First-principles data

hydroxylated bixbyite In2O3(111) (3.4 bridging OH per nm²) with adsorbed CO, coverage 0.56 per nm², reacted: CHO2 (with OH from the surface, on In) by HSE06-D3//r²SCAN+rVV10 (remark: not checked against measurements; other products may be lower) → reaction energy for chemisorption from the gas, with reaction at the surface (negative = exothermic) -0.64 eV